First-principles data

crystal	symmetry	theory	result
In2WO6	P2/c	r²SCAN	electron mass (at 12° from [10−1]) 1.0 m_e; electron mass (at 14° from [101]) 1.9 m_e; electron mass (along b) 5.7 m_e
KHgPuS3	Cmcm, No. 63	r2SCAN+rVV10	electron mass (along c) 2.2 m_e; electron mass (along a) 6.6 m_e
C4H9ClO2S	P21/c, No. 14	r2SCAN+rVV10	electron mass (at 4° from the normal to the bc plane) 5.2 m_e; electron mass (along b) 5.3 m_e; electron mass (at 4° from c) 8.4 m_e
HgNiGe2O6	C2/c, No. 15	r2SCAN+U	electron mass (at 19° from the normal to the ab plane) 0.28 m_e; electron mass (along b) 0.37 m_e; electron mass (at 19° from a) 0.40 m_e
Li4ZrS4	C2/m	r²SCAN	electron mass (along b) 0.28 m_e; electron mass (along a) 2.5 m_e
wurtz-stannite Cu2MgSiSe4	-	r²SCAN	electron mass (along c) 0.17 m_e; electron mass (along a) 0.18 m_e; electron mass (along b) 0.20 m_e
RbZnScBr6	P312, No. 149	r2SCAN+rVV10	electron mass (in the ab plane) 1.5 m_e; electron mass (along c) 18 m_e
Rb3SbH2	P-1, No. 2	r2SCAN+rVV10	electron mass (at 11° from c) 0.32 m_e; electron mass (at 10° from the normal to the ac plane) 0.36 m_e; electron mass (at 5° from a) 0.94 m_e
Ba5Bi2O2	P4/mmm	r2SCAN+rVV10	electron mass (in the ab plane) 0.48 m_e; electron mass (along c) 0.13 m_e
Ac2NHTe	I-4m2	r²SCAN	electron mass (in the ab plane) 0.53 m_e; electron mass (along c) 0.81 m_e
Nb4Ir5Sb5	I-4, No. 82	r²SCAN	electron mass (in the ab plane) 0.83 m_e; electron mass (along c) 0.40 m_e
K2MgP2S6	P21/c, No. 14	r2SCAN+rVV10	electron mass (along b) 0.84 m_e; electron mass (along a) 0.84 m_e; electron mass (normal to the ab plane) 2.2 m_e
BaSrSnO4	Cmcm, No. 63	r²SCAN	electron mass (along c) 0.37 m_e; electron mass (along a) 0.37 m_e; electron mass (along b) 0.42 m_e
La3NiAlS7	P63, No. 173	r²SCAN	electron mass (in the ab plane) 10 m_e; electron mass (along c) 3.5 m_e
LiRaGaF6	P312, No. 149	r²SCAN	electron mass (in the ab plane) 0.52 m_e; electron mass (along c) 0.53 m_e
C12H13N2O8V	P-1, No. 2	r2SCAN+rVV10	electron mass (at 18° from [110]) 3.3 m_e; electron mass (at 6° from [1−10]) 4.3 m_e
CeGaO3	Pnma, No. 62	r2SCAN+U	electron mass (along a) 24 m_e
Li2CoGeO4	Pc, No. 7	r2SCAN+U	electron mass (at 11° from a) 0.47 m_e; electron mass (across that direction) 0.49 m_e
HfVCl6	P-31c, No. 163	r2SCAN+U+rVV10	electron mass (in the ab plane) 4.3 m_e; electron mass (along c) 48 m_e
Na3Am2(BO3)3	Amm2, No. 38	r²SCAN	electron mass (along a) 4.1 m_e
Ca2Sb2O7	Imma	r²SCAN	electron mass (along b) 0.33 m_e; electron mass (along a) 0.35 m_e; electron mass (along c) 0.38 m_e
Ra2GaGeN	P21/m, No. 11	r2SCAN+rVV10	electron mass (along b) 0.30 m_e; electron mass (along [101]) 0.44 m_e; electron mass (at 16° from [10−1]) 0.92 m_e
Mg7FeSi4O16	P-1	r2SCAN+U	electron mass (at 4° from the normal to the ac plane) 9.3 m_e; electron mass (at 4° from a) 16 m_e
CdBeSe2	I-42d, No. 122	r²SCAN	electron mass (in the ab plane) 0.19 m_e; electron mass (along c) 0.22 m_e
Li5BS4	Pmmn, No. 59	r²SCAN	electron mass (along a) 0.54 m_e; electron mass (along b) 0.61 m_e; electron mass (along c) 0.84 m_e
CaPb2(BO3)2	C2/m, No. 12	r²SCAN	electron mass (at 6° from the normal to the bc plane) 0.33 m_e; electron mass (at 6° from c) 0.62 m_e; electron mass (along b) 0.68 m_e
KGdTe2	R-3m, No. 166	r2SCAN+rVV10	electron mass (in the ab plane) 0.55 m_e; electron mass (along c) 0.86 m_e
Rb2UCl5	Pnma, No. 62	r2SCAN+U	electron mass (along a) 20 m_e; electron mass (along b) 43 m_e
AuSe6Cl2	P-1, No. 2	r2SCAN+rVV10	electron mass (at 18° from [1−10]) 1.2 m_e; electron mass (at 18° from the normal to the ab plane) 2.5 m_e; electron mass (at 24° from [110]) 20 m_e
Sc2OI3	C2/m	r2SCAN+rVV10	electron mass (at 4° from c) 1.2 m_e; electron mass (along b) 1.4 m_e; electron mass (at 4° from the normal to the bc plane) 4.0 m_e
LiCe2Ag3S6	C2/m, No. 12	r²SCAN	electron mass (along b) 18 m_e
Sr3Cr(BO3)3	R-3, No. 148	r2SCAN+U	electron mass (in the ab plane) 21 m_e; electron mass (along c) 3.3 m_e